First-principles data

| formula | symmetry | theory | net spin moment [μ_B/atom] |
|---|---|---|---|
| AgPuSe2 | P-421m | r²SCAN+rVV10 | 1.25 |